Simulation summary

Formula, System, Theory, Remark, Result
a free-standing (001) film of 6 cation layers cut from polar orthorhombic (Pca21) Hf0.5Zr0.5O2, "polar axis c, Hf and Zr in alternate planes, with 1 × (OH⁻ added on the positive face and H⁺ added on the negative face) per 26 Å² cell", one-shot HSE06 on r2SCAN+rVV10 orbitals and geometries, "not checked against measurements; rough, as the bare film leaves this phase", "reaction energy ΔE per +/− charge pair deposited on the surfaces of the adsorbate-free slab, with H2O as reactant (negative if downhill) -0.678 eV"
bare Mo(110), "tricarbonyl(trimethylenemethane)ruthenium adsorbed on a full inhibitor layer of butylphosphonic acid (bound by BuPO3H2 → PC4H10O3* + ½ H2; 5.9 per nm²), 1.54 nm² cell, gas at 10 Pa", transition-state theory on r2SCAN+rVV10, not checked against measurements; with estimated vibrations, "lg θ_eq for molecular adsorption at 250 °C, with no reactions considered -10.9"